DFT results

tetragonal Ta4WRu3 in I4/mmm, neutral W vacancy, 32-atom host supercell
functional: DFT-PBEsol
electronic DOS in a window of about ±0.4 eV centered on the Fermi energy: 0.813 states/eV per atom

tetragonal Co2CuAl2 in I4/mmm, neutral Co-on-Al antisite defect, 25-atom host supercell
functional: PBEsol+SOC
electronic DOS in a window of about ±0.4 eV centered on the Fermi energy: 0.814 states/eV per atom
total magnetization of the cell: 13.57 μB
maximum local spin moment: 1.374 μB
highest atom-resolved orbital moment mL in absolute value: 0.100 μB

rhombohedral PtAgCu5Al in R3m, Li dopant on an Ag site, 1-in-4 replacement
functional: DFT (r2SCAN)
electronic DOS in a window of about ±0.4 eV centered on the Fermi energy: 0.333 states/eV per atom

cubic Fe3Ge in Pm-3m, Rh dopant on a Fe site, 1-in-24 replacement
functional: DFT (r2SCAN)
electronic DOS in a window of about ±0.4 eV centered on the Fermi energy: 0.503 states/eV per atom
degree of spin polarisation around EF: -12.48 %
total magnetization of the cell: 61.13 μB
maximum local spin moment: 2.821 μB

monoclinic TaTi7Ru6Cu2 in C2/m, distant dopant pair
functional: r2SCAN+SOC
electronic DOS in a window of about ±0.4 eV centered on the Fermi energy: 0.531 states/eV per atom

CrB-type ScSi in Cmcm, Pb substituting for Sc, 1 in 14
functional: HISS
electronic DOS in a window of about ±0.4 eV centered on the Fermi energy: 0.372 states/eV per atom

tetragonal La4Co2PdAuC2 in I4/mmm
functional: DFT (r2SCAN)
electronic DOS in a window of about ±0.4 eV centered on the Fermi energy: 0.520 states/eV per atom
VRH shear modulus G: 37.52 GPa
Young's modulus (Voigt–Reuss–Hill average): 100.1 GPa
Poisson's ratio from the Hill-averaged bulk and shear moduli: 0.334
longitudinal sound velocity vl (polycrystalline): 4.328 km/s
vt (polycrystal): 2.159 km/s

monoclinic Ca2NiSn2 in C2/m, As dopant on a Sn site (9-fold site), 1-in-12 replacement
functional: DFT (r2SCAN)
electronic DOS in a window of about ±0.4 eV centered on the Fermi energy: 0.475 states/eV per atom

Heusler MnCo2Sn, Ag dopant on a Mn site, 12.5% Ag substitution
functional: optB88-vdW
electronic DOS in a window of about ±0.4 eV centered on the Fermi energy: 0.573 states/eV per atom
degree of spin polarisation around EF: 24.33 %
total magnetization of the cell: 35.27 μB
maximum local spin moment: 3.117 μB

trigonal Hf3TaSe8 in P-3m1, neutral Ta-on-Hf antisite defect (site 1 of 2), 36-atom host supercell
functional: DFT (LDA)
electronic DOS in a window of about ±0.4 eV centered on the Fermi energy: 0.334 states/eV per atom

BaMoO3 in P63/mmc, Bi substituting for Mo, 1 in 8
functional: hybrid DFT (HSE06)
electronic DOS in a window of about ±0.4 eV centered on the Fermi energy: 0.270 states/eV per atom

CaNb6Sn6 in P6/mmm, Pb substituting for Sn (site 2 of 3), 1 in 18
functional: rev-vdW-DF2
electronic DOS in a window of about ±0.4 eV centered on the Fermi energy: 0.527 states/eV per atom